DFT results

1. monoclinic ZrO2 [P21/c], Mn on Zr's site, charge -1, spin 2, about C1 symmetry, nucleus: Zr with 7 O at 2.05 to 2.28 Å, 3.13 Å from the atom with the most spin: PBEsol on HSE06 geometries (remark: hardly checked against measurements for such a metal; the isotropic part is numerically unsure by about 3 MHz; the isotropic part lacks core polarization) isotropic ⁹¹Zr hyperfine coupling a -3.69 MHz